Computed values

interstitial H near the interface of Si3N4 on GaN(1-100), 1.3 Å into the amorphous Si3N4 from interface 2, bonded to 1 N at charge +1, bonded to 1 Si at charge -1, Fermi level at the VBM of GaN, against H2 molecules by HSE06 (remark: one site in one model; the H stays a proton, with its electrons on the stack's own atoms; not checked against measurements) -> E$_{f}$ (q = 0) 1.82 eV
interstitial O near the interface of SiO2 on Si(001), 2.8 Å into the Si from interface 1, bonded to 2 Si at charge 0, Fermi level at the VBM of Si, against O2 molecules by HSE06 (remark: one site in one model; not checked against measurements) -> E$_{f}$ (q = 0) -2.96 eV
N on O's site in amorphous Ga-Zn oxide (Ga:Zn = 1:1), at an O site originally bonded to Ga at 1.85 Å, Ga at 1.86 Å, Ga at 1.87 Å, Fermi level at the conduction band minimum, against ½N2 and ½O2 by r2SCAN (remark: a learned potential made the glass; not checked against measurements, and a related check on crystals missed; a single hole may be bound too weakly; one site in one model) -> E$_{f}$ (q = 0) 4.69 eV
interstitial H near the SiO$_{2}$/GaN(1$\bar{1}$00) interface, 4.6 Å into the amorphous SiO2 from interface 1, bonded to 1 O at charge +1, bonded to 1 Si at charge -1, Fermi level at the VBM of GaN, against H2 molecules by HSE06 (remark: one site in one model; its depth differs with its charge; not checked against measurements) -> E$_{f}$ (q = +1) -2.20 eV, E$_{f}$ (q = -1) 4.96 eV
O adatom on acetylacetonate-covered Rh(211) (1.7 ligands nm⁻²), 1.78 nm² cell, acac: acetylacetonate by RPBE//rev-vdW-DF2 (remark: the same calculation in rev-vdW-DF2 missed its lab check on clean surfaces) -> formation energy relative to H$_{2}$O(g) and H$_{2}$(g) 0.36 eV
N-on-O substitution close to the Al$_{2}$O$_{3}$/GaN(0001) heterointerface, 1.1 Å into the amorphous Al2O3 from interface 1, the Ga face, (0001), of GaN against Al2O3, at a site bonded to 2 Al + 1 Ga, Fermi level at the VBM of GaN, against N2 molecules and O2 molecules by HSE06 (remark: one site in one model; includes a wider rearrangement of the stack; not converged with the cell's size; not checked against measurements) -> E$_{f}$ (q = +5) 5.04 eV, E$_{f}$ (q = +3) 4.25 eV
F interstitial in amorphous Ga-Zn-O (Ga:Zn = 1:2), site where it relaxes to a fluoride ion in the -1 charge state, d(F–Ga) = 1.92 Å, d(F–Zn) = 2.25, 2.31 Å, E$_{F}$ = E$_{C}$, μ_F = ½E(F$_{2}$) by HSE06 (remark: a learned potential made the glass; not checked against measurements; one site in one model; includes a lasting rearrangement of the glass) -> E$_{f}$ (q = -1) -3.07 eV
Al on Si's site near the interface of SiO2 on the polar faces of Al0.25Ga0.75N, 1.3 Å into the amorphous SiO2 from interface 2, the N face, (000-1), of Al0.25Ga0.75N against SiO2, at a site bonded to 1 N + 3 O, Fermi level at the VBM of Al0.25Ga0.75N, against fcc Al and Si by HISS (remark: one site in one model; a hybrid's energy for a metal is a doubtful reference; not checked against measurements) -> E$_{f}$ (q = +1) 0.23 eV, E$_{f}$ (q = 0) 1.45 eV, E$_{f}$ (q = -1) 2.46 eV
O_i near the a-ZrO$_{2}$/a-Al$_{2}$O$_{3}$ interface, d = 2.6 Å into a-Al$_{2}$O$_{3}$ (interface 2), coordination 2 Al + 1 O for charge +2 and 3 Al for charge -2, Fermi level at the a-ZrO$_{2}$ valence-band maximum, μ from O$_{2}$ molecules by r2SCAN (remark: one site in one model; the defect moves or rebonds away from this site; its depth differs with its charge; not checked against measurements) -> E$_{f}$ (q = -1) 2.23 eV
Cu(CH3CH(CH3)NC(CH3)NC(CH3)CH3) adsorbed on Al/Cu-terminated θ-CuAl2(101) by RPBE//rev-vdW-DF2 (remark: the same calculation in rev-vdW-DF2 missed its lab check) -> formation energy relative to Cu(s), CH$_{4}$(g), NH$_{3}$(g) and H$_{2}$(g) 8.90 eV
Mo(NH3)Cp2 adsorbed on Mo/N-terminated β-Mo2N(001) by r2SCAN+rVV10//rev-vdW-DF2 (remark: the same calculation in rev-vdW-DF2 missed its lab check; an adsorbate's ring lies on the surface, and has nearly left its metal) -> formation energy relative to Mo(s), CH$_{4}$(g), NH$_{3}$(g) and H$_{2}$(g) 9.40 eV
near-interface Ge vacancy in SiO$_{2}$/Ge(001), 4-fold Ge-coordinated site in Ge, 2.0 Å away from interface 1, E$_{F}$ = E$_{V}$(Ge), μ from elemental Ge by HSE06 (remark: one site in one model; not converged with the cell's size; not checked against measurements) -> E$_{f}$ (q = 0) 2.62 eV, E$_{f}$ (q = -1) 2.76 eV, E$_{f}$ (q = -2) 2.86 eV, E$_{f}$ (q = -3) 3.90 eV, E$_{f}$ (q = -4) 5.06 eV
nitrogen atom on iridium (111) at a MeCp precoverage of 1.9 per nm², in-plane cell area 1.61 nm² by rev-vdW-DF2 (remark: this method missed its lab check on clean surfaces) -> formation energy relative to NH$_{3}$(g) and H$_{2}$(g) 0.57 eV
near-interface V_As in a pseudomorphic In$_{0.5}$Ga$_{0.5}$As/InP(001) heterostructure, 3.7 Å into the In0.5Ga0.5As from interface 1, at a site bonded to 2 Ga + 2 In, Fermi level at the VBM of In0.5Ga0.5As, against grey As by HISS (remark: one site in one model; not converged with the cell's size; not checked against measurements) -> E$_{f}$ (q = -1) 4.33 eV
vacant oxygen site near the boundary between amorphous SiO$_{2}$ and the ($\bar{2}$01) face of β-phase Ga$_{2}$O$_{3}$, 0.9 Å into the β-Ga2O3 from interface 2, at a site bonded to 3 Ga, Fermi level at the VBM of β-Ga2O3, against O2 molecules by HSE06 (remark: one site in one model; not converged with the cell's size; not checked against measurements) -> E$_{f}$ (q = +2) -0.69 eV
SiH$_{3}$SiH$_{2}$ on the Si-terminated CoSi$_{2}$(111) surface bearing 1.3 N,N′-diisopropylacetamidinate ligands per nm², 1.49 nm² cell, iPr-amd: N,N'-diisopropylacetamidinate by optB88-vdW//rev-vdW-DF2 (remark: the same calculation in rev-vdW-DF2 missed its lab check on clean surfaces) -> formation energy relative to SiH$_{4}$(g) and H$_{2}$(g) -0.70 eV
interstitial H in amorphous In-Ga-Zn-O with an In:Ga:Zn atomic ratio of 1:3:2, mean of 5 sites, hydroxyl O bonded to 1 In + 1 Ga, E$_{F}$ = E$_{CBM}$, relative to ½H$_{2}$ by HSE06 (remark: a learned potential made the glass; not checked against measurements) -> E$_{f}$ (q = +1) -0.45 eV
interstitial oxygen close to the interface of m-HfO$_{2}$(001) with amorphous SiO$_{2}$, 0.1 Å into the monoclinic HfO2 from interface 1, bonded to 1 O at charge +2, bonded to 2 Si at charge -2, Fermi level at the VBM of monoclinic HfO2, against O2 molecules by r2SCAN (remark: one site in one model; includes a wider rearrangement of the stack; the defect moves or rebonds away from this site; not converged with the cell's size; not checked against measurements) -> E$_{f}$ (q = 0) 0.99 eV
In_i near the a-Al$_{2}$O$_{3}$/a-InGaZn$_{4}$O$_{7}$ interface, 4.6 Å into the amorphous Al2O3 from interface 1, bonded to 5 O at charge +3, bonded to 1 Al + 3 O at charge +1, Fermi level at the VBM of amorphous InGaZn4O7, against tetragonal In by HSE06 (remark: one site in one model; not converged with the cell's size; a hybrid's energy for a metal is a doubtful reference; not checked against measurements) -> E$_{f}$ (q = +2) -2.91 eV
SiH$_{2}$I on N(CH$_{3}$)$_{2}$-covered, Si-terminated Mo$_{3}$Si(110) (N(CH$_{3}$)$_{2}$ coverage 3.7 nm⁻²), in-plane cell area 1.35 nm² by optB88-vdW//rev-vdW-DF2 (remark: the same calculation in rev-vdW-DF2 missed its lab check on clean surfaces; the search may have missed a lower arrangement of the layer) -> formation energy taking SiH$_{4}$(g), HI(g) and H$_{2}$(g) as reference states -1.82 eV
SiH$_{2}$N(C(CH$_{3}$)(NCH$_{3}$))(CH$_{3}$) on Ni/Si-terminated NiSi (010) in the b < a < c axis setting by r2SCAN+rVV10//rev-vdW-DF2 (remark: the same calculation in rev-vdW-DF2 missed its lab check) -> formation energy relative to CH$_{4}$(g), NH$_{3}$(g), SiH$_{4}$(g) and H$_{2}$(g) 1.89 eV
interstitial Ga near the interface of amorphous SiO2 on amorphous InGaZnO4 (model 2), 2.3 Å into the amorphous SiO2 from interface 2, bonded to 4 O at charge +3, bonded to 1 O at charge +1, Fermi level at the VBM of amorphous InGaZnO4, against α-Ga by HISS (remark: one site in one model; its depth differs with its charge; a hybrid's energy for a metal is a doubtful reference; not checked against measurements) -> E$_{f}$ (q = +2) -4.82 eV
atomic Al adsorbed on Al/Cu-terminated η2-CuAl(001) (axes b < c < a) by optB88-vdW//rev-vdW-DF2 (remark: the same calculation in rev-vdW-DF2 missed its lab check) -> formation energy with solid elemental Al as reference 0.03 eV
HCOO on Ru(10$\bar{1}$5) precovered with 1.8 ethylbenzene molecules per nm², 1.69 nm² cell, PhEt: ethylbenzene by r2SCAN+rVV10//rev-vdW-DF2 (remark: the same calculation in rev-vdW-DF2 missed its lab check on clean surfaces) -> formation energy taking H$_{2}$O(g), CH$_{4}$(g) and H$_{2}$(g) as reference states -0.11 eV
Al(Me-amd)(C2H5) adsorbed on Al-terminated NiAl(100), Me-amd: N,N'-dimethylacetamidinate by r2SCAN+rVV10//rev-vdW-DF2 (remark: the same calculation in rev-vdW-DF2 missed its lab check) -> formation energy relative to Al(s), CH$_{4}$(g), NH$_{3}$(g) and H$_{2}$(g) 2.45 eV
an O vacancy near the interface of monoclinic ZrO2(001) on amorphous SiO2, 5.9 Å into the monoclinic ZrO2 from interface 2, at a site bonded to 3 Zr, Fermi level at the VBM of monoclinic ZrO2, against O2 molecules by HISS (remark: one site in one model; not checked against measurements) -> E$_{f}$ (q = +2) -2.53 eV, E$_{f}$ (q = +1) 1.83 eV, E$_{f}$ (q = 0) 6.63 eV, E$_{f}$ (q = -1) 12.44 eV, E$_{f}$ (q = -2) 18.46 eV
SiH3SiHSiH3 adsorbed on Si-terminated MnP-type RhSi(011) (axes b < a < c) precovered with 4.4 CH2CHCH2 per nm², in-plane cell area 1.58 nm² by RPBE//rev-vdW-DF2 (remark: the same calculation in rev-vdW-DF2 missed its lab check on clean surfaces; the layer rearranges into a higher form than its reference, and a lower one may exist; a pose with a barely broken bond is lower; an adsorbed state may be short-lived) -> formation energy relative to SiH$_{4}$(g) and H$_{2}$(g) 2.28 eV
fluorine-on-oxygen substitutional defect in InGaZnO$_{4}$ (amorphous, 270 K/ps cooling), replacing O that had bonds to Ga (1.88 and 2.22 Å) and In (2.18 and 2.30 Å), n-type limit (E$_{F}$ at CBM), ½F$_{2}$ and ½O$_{2}$ reservoirs by r2SCAN (remark: a learned potential made the glass; not checked against measurements; one site in one model; may include the glass's own relaxation; includes a lasting rearrangement of the glass) -> E$_{f}$ (q = -1) 0.05 eV
interstitial O near the interface of SiO2 on Si0.75Ge0.25(001) strained to Si, 0.8 Å into the Si0.75Ge0.25 from interface 2, bonded to 2 Si at charge 0, bonded to 2 Si at charge -2, Fermi level at the VBM of Si0.75Ge0.25, against O2 molecules by HISS (remark: one site in one model; not checked against measurements) -> E$_{f}$ (q = 0) -4.35 eV
interstitial B near the interface of SiO2 on Si3N4, 1.1 Å into the amorphous Si3N4 from interface 2, bonded to 1 N + 2 O at charge +3, bonded to 1 N + 1 O + 1 Si at charge -1, Fermi level at the VBM of amorphous Si3N4, against α-rhombohedral B by HSE06 (remark: one site in one model; not checked against measurements) -> E$_{f}$ (q = +1) 0.22 eV
SiH$_{3}$SiH$_{2}$ on I/Mo(321) at an I precoverage of 6.3 atoms/nm², in-plane cell area 1.11 nm² by optB88-vdW//rev-vdW-DF2 (remark: the same calculation in rev-vdW-DF2 missed its lab check on clean surfaces; the layer rearranges into a higher form than its reference, and a lower one may exist; an adsorbate has partly split) -> formation energy relative to SiH$_{4}$(g) and H$_{2}$(g) -1.37 eV
COOH/ZrSi$_{2}$(021) (c < a < b setting, Si-terminated) by r2SCAN+rVV10//rev-vdW-DF2 (remark: the same calculation in rev-vdW-DF2 missed its lab check) -> formation energy taking H$_{2}$O(g), CH$_{4}$(g) and H$_{2}$(g) as reference states 1.06 eV